DFT results

We ran GGA-PBEsol on tetragonal MgAl₂GeN₄ in I4̄2m (remark: without LO-TO splitting) and found that its ω_max(Γ) is 716 cm^-1. We ran rVV10 on Ni2GeO6 in C2/m (on the lattice of Pd2GeO6) (remark: without LO-TO splitting) and found that its ω_max(Γ) is 535 cm^-1. We ran GGA-PBEsol on tetragonal Y₂Ni₃P₄ in P4̄m2 (remark: without LO-TO splitting) and found that its ω_max(Γ) is 410 cm^-1. When monoclinic InAl₃N₃As in Pm is calculated with HSE (remark: without LO-TO splitting), the ω_max(Γ) is 726 cm^-1. When rhombohedral ordered In₀.₂₅Ga₀.₇₅P₀.₂₅As₀.₇₅ in R3m (+3% [11̄00] uniaxial strain) is calculated with GAM (remark: without LO-TO splitting), the ω_max(Γ) is 312 cm^-1. We ran r²SCAN on orthorhombic BaCdF₄ in Cmcm (remark: without LO-TO splitting) and found that its ω_max(Γ) is 534 cm^-1. We ran PET-OMAD-S (machine-learned potential) on tetragonal AgBiF₄ in P4/mmm (remark: without LO-TO splitting) and found that its ω_max(Γ) is 364 cm^-1. We ran MACE-MPA-0+D3(BJ) (machine-learned potential) on Ba3HfSnPbO9 in P3m1 (remark: without LO-TO splitting) and found that its ω_max(Γ) is 734 cm^-1.